formula  space group  system  functional  electron work function [eV]  measured
Re2Al  I4/mmm  (001) surface  r2SCAN  4.15  -
Nd3MgIn2  P-3m1, #164  (01-14) facet  r2SCAN  3.35  -
LaPt2Zn4  P42/mnm, #136  (111) facet  r2SCAN  3.51  -
YPtZn  Pnma, #62  (112) facet  r2SCAN  3.66  -
LiNi4O5  C2/m, #12  (31-2) facet  r2SCAN  4.64  -
Ti3B2  P4/mbm, #127  (211) facet  r2SCAN  3.75  -
BaCd11  I41/amd, #141  (210) facet  r2SCAN  3.72  -
Sc2Au2Sn  P4/mbm  (310) surface  r2SCAN+rVV10  4.20  -
Ti5Sb3  Pnma  (010) surface  r2SCAN+rVV10  4.38  -
Li2CaAu3  P63/mmc, #194  (10-10) facet  r2SCAN  3.35  -
Sb4Te3  R-3m  (0001) surface  r2SCAN+D4  4.40  -
CeCu4Al  Cmmm  (201) surface  PBEsol  3.74  -
Ti2MoIr  Fm-3m, #225  (110) facet  LDA  4.69  -
MnPd7As2  I4/mmm, #139  (116) facet  r2SCAN  4.80  -
HfTaB3  Cmcm, #63  (170) facet  r2SCAN  4.47  -
omega-Zr  -  (10-11) facet  r2SCAN  3.78  Zr (P63/mmc): work function = 4.1 eV (thermionic emission)
Cu3As  Pm-3m, #221  (210) facet  r2SCAN  5.04  -
Ga2Sb2Te5  P-3m1, #164  (0001) facet  rev-vdW-DF2  5.06  -
Li2RhGa  F-43m, #216  (110) facet  r2SCAN  3.64  -
Zn17RhW18N36  C2/m, #12  (100) facet  r2SCAN  3.81  -
Nb6RuPd  Pm-3, #200  (210) facet  r2SCAN  4.06  -
CuAl2-type Ta2Ni  -  (312) facet, spin-restricted  r2SCAN  4.25  -
TaFePt2  I4/mmm, #139  (213) facet  r2SCAN  4.76  -
Sc2Ti3Si4  P21/c, #14  (100) facet  r2SCAN  4.79  -
Y2Sc3Pd4Si6  Immm, #71  (012) facet  r2SCAN  3.67  -
Hf4VN4  I4/m  (100) surface  r2SCAN  2.59  -
double perovskite La2CoIrO6  -  (111) facet  r2SCAN  4.54  -
CoIr3  Pm-3m, #221  (110) facet  r2SCAN  4.92  -
MgPtSi  Pnma, #62  (112) facet  r2SCAN  4.31  -
Tl3Te2  P-3m1  (10-11) surface  r2SCAN  3.97  -
FeNiPt2  P4/mmm, #123  (212) facet  r2SCAN  4.83  -
Ti3Cu4Al2  P-3m1, #164  (11-21) facet  r2SCAN  4.09  -